Simulation summary

- PtPdF6 (space group R-3), temperature: 1200: PET-OMat, by heating in classical dynamics Ts (first symmetry-changing transition of the MD-averaged structure, universal ML potential) 1050 K
- SrSc2ThO6 (space group Pmc21), temperature: 2400: PET-MAD, by heating in classical dynamics Ts (first symmetry-changing transition of the MD-averaged structure, universal ML potential) 1875 K